Calculations on Sc9Hf6As2N10 in Cm, No. 8 (far configuration) with r2SCAN meta-GGA yield a lattice constant a of 10.98 Å, a lattice constant b of 10.02 Å, a lattice constant c of 8.122 Å and a shortest distance between the two As atoms of 4.780 Å.

Calculations on the yttrium vanadium oxide Y2V2O7 in C2/m, No. 12 with r2SCAN meta-GGA yield a lattice constant a of 6.689 Å, a lattice constant b of 9.394 Å, a lattice constant c of 5.130 Å, a density of 4.109 g/cm³, a mean distance to the nearest neighbour of 1.869 Å and a β of the conventional cell of 100.9 °.

With r2SCAN meta-GGA, we obtain for Cu substituting for Pd (Cu_Pd) (site 5 of 7) in intermetallic Pd13Ag3 in Amm2, No. 38 (1 out of 26) a lattice constant a of 7.799 Å, a lattice constant b of 7.920 Å, a lattice constant c of 7.896 Å, a mean distance from the doped site to its 12 nearest neighbours of 2.749 Å and a change in volume per atom of -0.573 %.

Calculations on Pb substituting for Al in CsAlSe2 in Ama2 (1 in 8) with r2SCAN meta-GGA yield a lattice constant a of 6.261 Å, a lattice constant b of 13.35 Å, a lattice constant c of 7.572 Å, a mean distance from the doped site to its 4 nearest neighbours of 2.781 Å and a change in volume per atom of 1.809 %.